Simulation summary

orthorhombic Fe2Co2Pd4As3P (Fmm2, no. 42) by OFR2 (remark: doubtful: it includes the strain energy of another functional's geometry) → E_form -0.33 eV/atom
tetragonal TiAuAl (I4mm, no. 107) by DFT (PBEsol) → E_form -0.47 eV/atom
monoclinic RbNaCuSb (P21/m, no. 11) by MACE-MPA-0 (machine-learned potential) → E_form -0.28 eV/atom
Ti2Ta4Nb (P-1) by PET-MAD-S 1.6 (machine-learned potential) → E_form 0.03 eV/atom
orthorhombic ordered HgSe0.4Te0.6 (Imm2, no. 44) by MACE-MPA-0 (machine-learned potential) → E_form -0.19 eV/atom
trigonal InSn2Te3 (P-3m1, no. 164) by hybrid DFT (HSE06) (remark: doubtful: it includes the strain energy of another functional's geometry) → E_form -0.28 eV/atom
tetragonal ordered In0.8Al0.2As (I-4, no. 82) by DFT (r2SCAN) → E_form -0.44 eV/atom
trigonal Hf6ZrNbN8 (P3m1, no. 156) by DFT (PBEsol) → E_form -1.86 eV/atom
monoclinic ZrVS4 (Pc, no. 7) by hybrid DFT (HSE06) (remark: doubtful: it includes the strain energy of another functional's geometry) → E_form -1.25 eV/atom
monoclinic MnVB6 (Cm, no. 8) by DFT-LDA (remark: doubtful: it includes the strain energy of another functional's geometry) → E_form -0.43 eV/atom
monoclinic VMo2 (P21/m, no. 11) by DFT (r2SCAN) → E_form -0.09 eV/atom
tetragonal Ir3CuZn4 (I4/mmm, no. 139) by SOGGA (remark: doubtful: it includes the strain energy of another functional's geometry) → E_form -0.14 eV/atom
monoclinic Rb2SrSn2Se4 (C2/m, no. 12) by DFT (PBEsol) → E_form -1.06 eV/atom
IrP2 (P21/c) by DFT (PBEsol) → E_form -0.79 eV/atom
tetragonal CaAl2Se4 (I422, no. 97) by SCAN (remark: doubtful: it includes the strain energy of another functional's geometry) → E_form -1.35 eV/atom
tetragonal MnCo8 (I4/mmm, no. 139) by DFT (r2SCAN) → E_form -0.04 eV/atom
orthorhombic Fe13In3 (Amm2, no. 38) by DFT (r2SCAN) → E_form 0.10 eV/atom
Cs3InF4 (R3m) by DFT (r2SCAN) → E_form -2.66 eV/atom
tetragonal Ca4ZnO5 (I4, no. 79) by DFT (r2SCAN) → E_form -2.84 eV/atom
hexagonal Ba2SrCl6 (P-62m, no. 189) by DFT (r2SCAN) → E_form -2.92 eV/atom
rhombohedral Al5B2N7 (R3m, no. 160) by hybrid DFT (HSE06) (remark: doubtful: it includes the strain energy of another functional's geometry) → E_form -1.16 eV/atom
hexagonal Mg3Sc3Pd2Au (P-62m, no. 189) by DFT-LDA (remark: doubtful: it includes the strain energy of another functional's geometry) → E_form -0.60 eV/atom
hexagonal Mg2NiAl3 (P63/mmc, no. 194) by DFT (r2SCAN) → E_form -0.26 eV/atom
tetragonal MgCd3Sc6Ag2 (I4mm, no. 107) by DFT (r2SCAN) → E_form -0.28 eV/atom